Relaxed structures from a DFT study of an extra F atom in amorphous TiSi

They can include metastable forms, forms that only their symmetry keeps from distorting, and reference structures, such as a clean host or a free molecule. Many lattices were held, and may come from another functional. Learned potentials proposed many of the starting structures, and made any amorphous part.

A cell of the glass with one added F atom (1 F, 54 Si and 54 Ti atoms), relaxed in r2SCAN:
109
Lattice="11.635 0.0696 -0.0182 0.0694 11.7844 0.1987 -0.0184 0.195 11.8567" pbc="T T T"
Si 9.461 2.054 0.403
Si 6.345 4.844 0.517
Ti 5.048 7.079 0.649
Ti 9.082 4.576 0.749
Ti 2.444 8.926 0.737
Si 7.722 6.748 0.782
Si 11.261 5.843 0.866
Si 11.659 8.125 0.892
Si 4.582 1.392 1.002
Ti 2.177 6 0.958
Ti 7.235 9.238 1.099
Ti 6.988 2.316 1.218
Si 11.356 3.262 1.228
Ti 2.179 2.404 1.311
Si 4.761 9.82 1.27
Si 9.787 9.818 1.289
Si 1.395 11.581 1.433
Si 8.075 11.568 1.663
Ti 10.543 0.341 1.953
Ti 4.558 3.833 2.005
Ti 9.603 7.419 2.383
Ti 0.346 9.695 2.736
Ti 6.943 5.514 2.946
Si 4.27 6.341 2.972
Ti 5.92 11.479 3.021
Si 8.337 3.395 3.131
Si 2.416 4.718 3.099
Ti 3.109 10.638 3.106
Si 3.801 1.288 3.195
Si 2.397 8.127 3.23
F 11.016 1.796 3.398
Si 8.094 0.912 3.524
Ti 0.349 6.569 3.531
Si 7.383 7.949 3.513
Ti 1.196 0.793 3.718
Ti 0.331 3.631 3.699
Ti 4.936 8.681 3.686
Ti 8.789 10.1 3.74
Si 9.786 5.132 3.921
Ti 6.058 2.427 4.029
Si 5.096 4.662 4.516
Si 10.724 8.593 4.5
Ti 3.057 2.971 4.785
Si 11.224 10.854 4.779
Ti 9.839 2.5 4.966
Ti 2.658 6.252 5.183
Ti 1.757 9.427 5.421
Ti 7.736 4.521 5.542
Ti 9.014 7.057 5.456
Si 4.559 10.531 5.542
Si 9.377 0.148 5.565
Ti 5.903 6.853 5.563
Si 7.218 9.075 5.599
Si 2.528 0.172 5.695
Ti 6.934 11.587 5.729
Si 4.704 1.228 5.779
Si 0.824 2.365 6.005
Si 7.41 2.192 6.189
Si 0.211 7.294 6.198
Ti 11.121 4.855 6.274
Si 4.033 8.359 6.561
Ti 9.554 9.654 6.722
Ti 4.972 3.629 6.878
Si 2.206 4.191 6.936
Ti 0.2 11.812 7.041
Si 4.022 5.981 7.288
Si 9.589 2.996 7.361
Si 6.656 5.658 7.57
Ti 2.999 1.736 7.834
Si 9.037 5.306 7.809
Si 7.701 7.938 7.833
Ti 6.037 9.987 7.81
Ti 8.54 0.47 7.904
Si 5.921 1.234 7.867
Si 0.397 9.353 7.902
Ti 2.977 10.423 7.93
Ti 2.132 7.533 8.129
Ti 7.271 3.385 8.397
Ti 10.29 7.502 8.366
Ti 0.457 2.865 8.537
Si 0.436 5.466 8.676
Ti 5.246 7.437 8.897
Si 1.313 0.251 9.213
Si 10.664 0.726 9.213
Ti 2.905 4.96 9.32
Si 9.676 10.024 9.276
Si 4.675 11.738 9.448
Si 5.427 4.83 9.476
Ti 9.642 3.175 9.879
Si 7.308 1.449 10.014
Ti 7.758 5.997 9.971
Si 2.134 9.507 10.113
Si 7.334 10.351 10.101
Ti 4.918 2.415 10.337
Si 2.318 2.469 10.313
Si 10.245 5.819 10.365
Ti 0.627 7.386 10.483
Ti 4.761 9.538 10.629
Si 3.199 7.366 10.666
Si 6.861 8.131 10.731
Si 7.324 3.674 10.846
Ti 0.671 4.341 11.02
Ti 9.451 8.273 11.219
Ti 9.122 11.756 11.244
Ti 0.132 1.502 11.335
Ti 11.671 10.57 11.395
Ti 3.083 11.784 11.416
Si 3.402 4.32 11.634
Ti 6.088 11.818 11.83

A cell of the glass with one added F atom (1 F, 54 Si and 54 Ti atoms), relaxed in r2SCAN:
109
Lattice="11.7049 -0.2435 0.2942 -0.2384 11.8014 0.0396 0.2898 0.0409 11.7197" pbc="T T T"
Ti 4.792 0.951 0.199
Ti 4.178 3.922 0.311
Si 8.867 2.647 0.533
F 11.321 6.858 0.505
Si 11.435 2.573 0.802
Ti 10.403 4.933 0.751
Si 1.991 6.031 0.761
Si 5.3 6.347 0.906
Si 3.057 10.623 0.933
Ti 10.013 0.434 1.107
Ti 9.698 7.825 1.304
Si 5.473 10.401 1.321
Ti 7.359 4.841 1.37
Ti 1.428 0.318 1.496
Ti 3.656 8.142 1.497
Ti 7.428 0.622 2.034
Si 5.83 2.613 2.016
Ti 1.108 9.027 2.014
Si 3.396 2.085 2.079
Si 7.164 7.516 2.062
Si 10.627 10.069 2.098
Ti 1.44 3.703 2.188
Si 3.616 5.312 2.282
Ti 8.068 9.902 2.56
Ti 9.456 2.815 2.99
Ti 4.872 0.41 3.168
Si 11.552 1.305 3.418
Si 11.05 4.86 3.425
Ti 8.833 6.122 3.387
Ti 1.649 6.264 3.43
Si 2.786 10.388 3.449
Ti 5.375 6.473 3.539
Si 11.179 7.265 3.55
Ti 5.454 9.315 3.613
Si 0.405 10.974 3.715
Si 9.492 -0.012 3.77
Ti 4.43 3.53 3.935
Si 6.986 4.437 3.975
Si 3.287 8.075 4.039
Ti 2.269 1.299 4.266
Si 6.831 1.871 4.296
Si 7.559 8.12 4.357
Ti 10.023 9.252 4.58
Si 6.733 11.224 4.674
Si 2.123 4.019 4.974
Ti 1.111 8.851 5.071
Si 9.156 4.302 5.171
Ti 11.461 3.094 5.258
Si 4.71 1.494 5.638
Si 5.129 5.171 5.647
Ti 4.128 10.569 5.703
Ti 9.055 1.711 5.753
Si 4.89 7.745 5.817
Ti 10.772 6.376 5.919
Ti 11.293 0.004 5.976
Ti 7.505 6.167 5.952
Ti 2.796 6.307 5.956
Ti 6.646 3.296 6.349
Si 8.751 10.679 6.41
Si 1.538 2.017 6.533
Si 8.992 8.153 6.598
Ti 6.674 9.189 6.574
Si 1.62 10.779 6.687
Ti 6.891 0.476 7.141
Ti 3.622 3.635 7.196
Si 1.014 7.591 7.309
Ti 0.843 4.591 7.417
Si 11.003 2.101 7.515
Ti 9.811 4.366 7.573
Ti 3.594 0.669 7.762
Ti 5.261 6.139 7.881
Ti 3.417 8.543 8.035
Si 5.121 10.413 8.112
Si 9.572 0.228 8.189
Si 8.364 2.413 8.216
Si 7.411 4.858 8.187
Ti 10.663 9.409 8.19
Ti 0.524 0.229 8.453
Si 2.698 6.035 8.502
Si 10.721 6.6 8.551
Ti 8.25 7.164 8.733
Si 1.637 2.381 8.909
Si 1.355 9.707 8.979
Ti 6.042 2.936 9.129
Si 5.891 8.184 9.178
Ti 7.652 10.161 9.187
Si 5.672 0.398 9.511
Si 4.263 4.665 9.619
Si 3.815 2.278 9.83
Si 11.145 4.801 9.928
Ti 0.89 7.222 10.033
Ti 10.731 2.282 10.065
Ti 8.693 4.11 10.249
Ti 2.608 11.651 10.35
Ti 8.083 1.05 10.36
Ti 6.467 5.591 10.442
Si 9.95 11.289 10.372
Ti 1.772 4.416 10.488
Si 9.498 8.706 10.504
Ti 3.973 6.992 10.61
Ti 4.826 9.952 10.703
Si 0.581 0.818 10.904
Si 2.455 9.034 11.09
Si 8.772 6.417 11.242
Ti 11.735 9.843 11.408
Si 6.803 3 11.506
Ti 7.005 8.379 11.506
Si 2.516 2.252 11.773
Si 7.834 10.751 11.777
